DFT results

calcium- and germanium-codoped wurtzite AlN, with 25% and 25% of cation sites occupied, respectively (zero stress, one Al₂₄Ca₁₂Ge₁₂N₄₈ special quasirandom structure (SQS)) was studied in r2SCAN+rVV10, where its mean Z*_⊥(Al), perpendicular to c equals 2.62 e, its mean Born dynamical charge of Al along [0001] or [001] (c axis) equals 2.72 e, its mean Z*_⊥(Ca), perpendicular to c equals 2.17 e, its mean Born dynamical charge of Ca along [0001] or [001] (c axis) equals 2.25 e, its mean Z*_⊥(Ge), perpendicular to c equals 3.11 e and its mean Born dynamical charge of Ge along [0001] or [001] (c axis) equals 3.13 e. an isolated Cu adatom at an Ta-alloyed A-type step edge on Cu(111) (Ta in alternate edge sites) was studied in transition-state theory on RPBE with r2SCAN+rVV10's prefactor (remark: the same calculation in r2SCAN+rVV10 missed its lab check on barriers; the added element's arrangement is assumed), where its downhill hop rate across the step edge, per path, 25 °C equals 3e+08 s⁻¹, its downhill hop rate across the step edge, per path, 100 °C equals 1.9e+09 s⁻¹, its downhill hop rate across the step edge, per path, 250 °C equals 1.5e+10 s⁻¹ and its downhill hop rate across the step edge, per path, 400 °C equals 4.7e+10 s⁻¹. an isolated neutral Rb–Ta atom pair (lowest state found, E(AB) − E(A) − E(B)) was studied in scalar-relativistic LDA (remark: not checked against measurements; lacks spin-orbit coupling, which matters here), where its E_int at R = 1.1 Å equals 141.5 eV, its E_int at R = 1.2 Å equals 92.78 eV, its E_int at R = 1.3 Å equals 61.72 eV, its E_int at R = 1.4 Å equals 40.75 eV, its E_int at R = 1.5 Å equals 26.87 eV and its E_int at R = 1.6 Å equals 17.61 eV. Ir(acetylacetonato)3 on (111)-oriented Ir with predeposited Al at an areal density of 11.2 atoms/nm² (1.61 nm² cell, acac: acetylacetonate) was studied in RPBE//rev-vdW-DF2 (remark: the same calculation in rev-vdW-DF2 missed its lab check on clean surfaces; the search may have missed a lower arrangement of the layer; it binds differently on the clean surface), where its adsorption energy penalty vs. the clean surface (positive = weaker binding) equals -1.13 eV. the gas-phase dissociative ionization e⁻ + Si(nPr)F3 → Si(nPr)F2⁺ + F + 2 e⁻ was studied in CCSD(T)//ωB97X-D3(BJ) (remark: not checked against measurements), where its thermodynamic energy threshold E_thr at 0 K equals 14.28 eV. Within transition-state theory on r2SCAN-D4//PBE0-D3(BJ), the gas-phase reaction GaF3 + H2S → GaF2(SH) + HF (remark: not checked against measurements; the saddle lies below the separated products; the reactants first form a complex; the barrier from the reactants' complex may be much higher; at the collision or kT/h limit) is found to have a log10 k_eff (s⁻¹) per molecule at 100 Pa co-reactant pressure and 200 °C of 6.9 and a log10 k_eff (s⁻¹) per molecule at 100 Pa co-reactant pressure and 300 °C of 6.8. the gas-phase dissociative electron attachment e⁻ + ZrCl(OH)3 → Zr(OH)3 + Cl⁻ was studied in PBE0-D3(BJ)//ωB97X-D3(BJ) (remark: not checked against measurements), where its thermodynamic energy threshold E_thr at 0 K equals 1.57 eV. an O vacancy near the interface of SiO₂ on polar GaN surfaces (2.7 Å from the N-face GaN (000-1) interface (interface 2) into the amorphous SiO₂, bonded to 2 Si) was studied in HISS (remark: one site in one model; a metastable level in HSE06; the same calculation in HSE06 missed its lab check), where its thermodynamic charge-state transition energy (+1/0) from the valence band top of GaN equals 2.99 eV. Within RPBE//rev-vdW-DF2, the reaction TaF₅(gas) + 13/4 Si₃H₈(gas) ⟶ TaSi₂(solid) + 5/4 SiF₄(gas) + 13/2 SiH₄(gas) (remark: this method missed its lab check, putting depositions too far uphill) is found to have a reaction energy from total electronic energies of -2.54 eV, a free energy of reaction, ΔG_r, at 200 °C and a partial pressure of 1 bar for each gas of -3.86 eV, a free energy of reaction, ΔG_r, at 300 °C and a partial pressure of 1 bar for each gas of -4.11 eV and a free energy of reaction, ΔG_r, at 400 °C and a partial pressure of 1 bar for each gas of -4.34 eV. polar o-HfO₂ with 3.12% of the cations replaced by Ba and 1.56% of the O sites left vacant as compensation ((001) film with ε_xx = ε_yy = +2% in the film plane, one quasirandom Hf₃₁BaO₆₃ supercell, monodomain, index 1 for the long axis, index 3 for the polarization direction relative to fluorite) was studied in r2SCAN (remark: not checked against measurements), where its piezoelectric coefficient e33 equals -2.34 C/m2, its piezoelectric coefficient e31 equals -4.18 C/m2, its piezoelectric coefficient e32 equals -2.38 C/m2, its piezoelectric coefficient e15 equals -0.81 C/m2 and its piezoelectric coefficient e24 equals 0.20 C/m2. the second TS in the Si-Ge bond-breaking reaction of the SiGe model cluster Si(GeH₃)₂(OH)-GeH₃ with OH⁻(aq) (3 further explicit waters, etchant at 1 mol/L, associative path; at this point: Si-Ge breaks) was studied in B3LYP-D4/C-PCM, where its interatomic distance r(Si-Ge) for the bond to the departing group equals 3.195 Å and its absolute value of the imaginary frequency equals 42 1/cm. Bis(ethylcyclopentadienyl)ruthenium adsorbed on a full inhibitor layer of bis(dimethylamino)dimethylsilane (bound by SiMe2(NMe2)2 + H* → SiC4H12N* + C2H7N; 2.0 per nm²), less one molecule per cell, on β-Si₃N₄(0001) with surface group densities of 6.0 nm⁻² (OH) and 6.0 nm⁻² (NH) (1.50 nm² supercell) was studied in transition-state theory on optB88-vdW//r2SCAN+rVV10 (remark: not checked against measurements; the slab has a lower form; with estimated vibrations), where its Arrhenius parameter E_a of molecular desorption at 250 °C equals 1.31 eV, its log10(k_des/s⁻¹) for molecular desorption at 150 °C equals 2.6, its log10(k_des/s⁻¹) for molecular desorption at 250 °C equals 5.6 and its log10(k_des/s⁻¹) for molecular desorption at 350 °C equals 7.6. B_Hf in monoclinic hafnia (space group P2₁/c) (total magnetic moment 1 μB for q = 0 and 0 μB for q = -1) was studied in r2SCAN (remark: it has rearranged away from the named sites; this method missed its lab check), where its charge-state transition level (0/-1) referenced to the VBM equals 0.21 eV and its charge-state transition level (0/-1) under the CBM equals 4.38 eV. Within RPBE + Boltzmann transport with electron-phonon scattering, SrHg₂ (space group P6/mmm) (remark: the same calculation in r2SCAN missed its lab check on Hall coefficients for a constant mean free path; the lattice has imaginary phonons at 295 K in one or more functionals) is found to have a weak-field ordinary Hall coefficient at 295 K with the magnetic field along the a axis of 1.00 ×10⁻¹⁰ m³/C, an ordinary part of the weak-field Hall coefficient at 295 K for H//c (R_H < 0 if electron-like) of -1.24 ×10⁻¹⁰ m³/C, a directional mean of the ordinary Hall coefficient for ω_cτ ≪ 1 at 295 K (R_H < 0 for electrons) of 0.253 ×10⁻¹⁰ m³/C and a Hall mobility μ_H limited by electron-phonon scattering (T = 295 K, from orientationally averaged quantities) of 0.65 cm²/(V s). monoclinic Hf₀.₅Zr₀.₅O₂ (P21/c) alloyed with Ce at 6.25% of the metal sites (on a (001) polar-phase template at 0% epitaxial strain, in its own energetically favored orientation, one Hf₁₅Zr₁₅Ce₂O₆₄ quasirandom configuration) was studied in PBEsol (remark: not checked against measurements), where its theoretical band gap E_g (counting any defect levels) equals 2.3 eV. Within r2SCAN with semicore states, a Ga atom (bonded to 4 O at 1.79 to 1.95 Å) in amorphous InGaZnO4 (defect-free, quenched sample 1) (remark: such values missed their lab check; a learned potential made the glass) is found to have a C_Q(⁷¹Ga) of 24.1 MHz. Within PW6B95-D3(BJ)//ωB97X-D3(BJ), the addition MoO₂Cl₂(g) + SiH₄(g) → Mo(SiH₃O)(OH)Cl₂(g) (remark: not checked against measurements) is found to have a Δ‡H at 298 K (singlet PES, referenced to separated reactants) of 158.2 kJ/mol. The reaction Mo(CO)6 → Mo(CO)5* + CO* at a full inhibitor layer of C6H6 (bound by C6H6 → C6H5* + ½ H2; 2.6 per nm²) on bare (110) face of molybdenum (1.54 nm² supercell) was studied in r2SCAN+rVV10 (remark: not checked against measurements; the inhibitors move aside, over an unknown barrier), where its E(adsorbed products) − E(separated reactants) equals -1.79 eV. Within B3LYP-D4/C-PCM, the first intermediate in the aqueous cleavage of the Si-N bond of SiF3-NH2 (a cluster model of silicon nitride) by HF with H3O⁺ (3 further explicit waters, etchant at 1 mol/L, its parts already together, associative path; at this point: adduct) is found to have an interatomic distance r(Si-N) for the bond to the departing group of 1.904 Å. the aqueous cleavage of the Si-O bond of Si(CH=CH2)(OH)2-OSiH3 (a cluster model of a low-k film or a silane's monolayer) by acid hydrolysis with H3O⁺ (associative pathway, 3 additional explicit waters, etchant concentration 1 mol/L) was studied in ωB97M-V/SMD//B3LYP-D4 (remark: this method missed its lab check; a structure keeps a stray imaginary mode; probably too high, as the hydronium must stay beside the bond), where its Gibbs energy of the Si–O cleavage/H-transfer transition state TS2 at 25 °C relative to the reactants at infinite separation equals 88.3 kJ/mol. Within HSE06, a •N=Si2 center near the interface of Si₃N₄ on Si(001) (4.3 Å into the amorphous Si3N4 from interface 2, total charge 0, reaction: N• + H2 → N-H + H) (remark: one path at one site in one model; not checked against measurements) is found to have a TS energy referenced to the separated reactants, neutral dangling bond and gas-phase H₂ of 0.55 eV, an E_FS relative to neutral DB + H₂(g) of -0.20 eV and a reaction energy for infinitely separated reactants and products of -0.45 eV. Bᵢ in alpha-quartz silicon dioxide (charge +3, C2 symmetry, local vibrational mode: the 3rd highest of 4, in a phonon gap) was studied in r2SCAN (remark: its lab check passed, but had no case like this), where its harmonic vibrational frequency equals 923 1/cm and its harmonic LVM frequency for ¹⁰B instead of ¹¹B at the defect B site equals 933 1/cm. Within transition-state theory on r2SCAN+rVV10, trimethoxy(propyl)silane adsorbed on a-TiO₂ (4.1 OH/nm²) (A = 1.46 nm², P = 10 Pa) (remark: not checked against measurements; one patch of a glass that a learned potential made) is found to have a log10 of the fractional coverage of physisorbed or chemisorbed intact molecules in equilibrium with the gas at 250 °C, not counting reactions of -3.8. Within HSE06 ΔSCF on r2SCAN geometries, the Ga_Zn-Mg_Zn complex in wurtzite zinc(II) oxide (charge +1, atom: O with 1 Ga at 1.88 Å, 1 Mg at 2.00 Å and 2 Zn at 2.03 Å, 1.9 Å from the defect) (remark: such values missed their lab check) is found to have an O 1s core-level binding energy shift from the defect-free crystal of 1.10 eV. Within PBEsol, polar o-HfO₂ with 3.12% of the cations replaced by Be and 1.56% of the O sites left vacant as compensation ((001) film with ε_xx = ε_yy = -2% in the film plane, one quasirandom Hf₃₁BeO₆₃ supercell, monodomain, index 1 for the long axis, index 3 for the polarization direction relative to fluorite) (remark: not checked against measurements) is found to have a piezoelectric modulus d33,f of a laterally clamped film along the surface normal of -2.84 pm/V. Within r2SCAN+rVV10, one triplet O2 molecule in amorphous Si₄₀O₄₀N₁₈C₁₀H₁₄ cell representing SiOCN with 11 at.% H (at one cell's bottleneck, in a ring of 9 Si, 2 C, 4 N and 3 O atoms, centred 1.97 Å from the nearest atom of the undisturbed glass, closest contact O to H 2.37 Å) (remark: not checked against measurements; the glass is a bond-switching model; the search can miss sites where the gas takes an electron or reacts) is found to have a gas permeation barrier, taken as the maximum insertion energy along the easiest path through the glass with respect to the free gas of 0.72 eV, a percolation barrier for diffusion through the glass, measured from the deepest site of 1.05 eV and a zero-point vibrational energy correction to the permeation barrier height of 0.04 eV. the pre-reactive complex for gas-phase ligand exchange between Pt(CH₃)₂(CO)₂ and AlCl₃ to form Pt(CH₃)Cl(CO)₂ and Al(CH₃)Cl₂ (singlet spin state) was studied in ωB97X-D3(BJ), where its interatomic distance R(Pt-C) for the bond cleaved during the reaction equals 2.07 Å, its MBO(Pt–C) for the bond broken during the reaction equals 0.91, its interatomic distance R(Al-Cl) for the bond cleaved during the reaction equals 2.12 Å, its MBO(Al–Cl) for the bond broken during the reaction equals 1.10, its r_Pt–Cl (bond formed during the reaction) equals 3.55 Å and its Mayer bond order of the new Pt–Cl bond made by the reaction equals 0.03. the SiH₃Cl* → SiH₂Cl* + H* step on the Si-terminated IrSi(011) slab (axes b < a < c) was studied in rev-vdW-DF2 (remark: this method missed its lab check; the top lies below the separated reactants or products), where its forward activation barrier from the adsorbed reactant equals -0.01 eV and its transition-state energy relative to the gas-phase reactant equals -0.40 eV. Within harmonic transition-state theory on rev-vdW-DF2, the reaction Ru(cymene)(tmm)* → Ru(cyclo[C(CH(CH3)2)CHCHC(CH2)CHCH])(tmm)* + H* on Ru(0001) precovered with 5.0 H per nm² (1.59 nm² cell, cymene: p-cymene, tmm: trimethylenemethane) (remark: this method missed its lab check on clean surfaces' barriers; the search may have missed a lower arrangement of the layer; any barrier to entering the layer is left out; may be too fast, as any rise to the separated fragments isn't counted) is found to have a log10 of the reactive sticking probability at 300 °C, assuming no blocking by the layer of 0.0. Within r2SCAN+rVV10, gadolinium-doped HfO₂, monoclinic P21/c polymorph, 12.5% cation-site substitution, 3.12% of O sites vacant as compensation (on a (001) polar-phase template at 0% epitaxial strain, in its own energetically favored orientation, one Hf₂₈Gd₄O₆₂ quasirandom configuration) is found to have a density ρ of 9.841 g/cm3 and an effective polar optical phonon frequency of 335 1/cm. an isolated neutral He–Al atom pair (most stable electronic state found within the spin-unrestricted approach) was studied in scalar-relativistic r2SCAN, where its expectation value of the S² operator with the atoms 1.2 Å apart equals 0.77, its expectation value of the S² operator with the atoms 1.3 Å apart equals 0.77, its expectation value of the S² operator with the atoms 1.4 Å apart equals 0.77, its expectation value of the S² operator with the atoms 1.5 Å apart equals 0.77, its expectation value of the S² operator with the atoms 1.6 Å apart equals 0.77 and its expectation value of the S² operator with the atoms 1.8 Å apart equals 0.77. Within r2SCAN-D4//ωB97X-D3(BJ), the electron-attachment-induced fragmentation of vapor-phase CFCl₂Br into CFClBr⁻ and neutral Cl (remark: not checked against measurements) is found to have a thermodynamic energy threshold E_thr at 0 K of 0.91 eV.